Simulation summary

compound & symmetry & case & method & remark & result \\
\hline
monoclinic Cd$_{3}$MgZn$_{4}$S$_{5}$Se$_{3}$ & Cm, monoclinic & - & PET-MAD-S 1.6 (machine-learned potential) & - & shear modulus (Hill average) 21.60 GPa; Young's modulus (Hill average) 57.93 GPa; highest zone-centre vibration of the computed cell 371.6 cm⁻¹; energy of mixing from Cd3Zn5S5Se3 and Cd3Mg5S5Se3 in the Cm structure 7.135 meV/atom \\
ordered HfS$_{1.5}$Se$_{0.5}$ & - & neutral vacant hafnium site (VHf) (next to 5 S and 1 Se) in a sheet, 36-atom cell & DFT (r2SCAN) & doubtful & ionization potential 6.7 eV \\
BeFeCoSi & F-43m & (110) surface, 3.8 Å film & DFT (PBEsol) & doubtful & surface energy 3.0 J/m² \\
(11$\bar{2}$0)-oriented hexagonal Nb$_{3}$CN$_{2}$ surface & P$\bar{6}$m2, hexagonal & 6.0 Å film & DFT (PBE) & - & mean distance to the nearest neighbour 2.111 Å; distance between the film's outermost nuclei 4.302 Å; shortest distance between two atoms 2.033 Å \\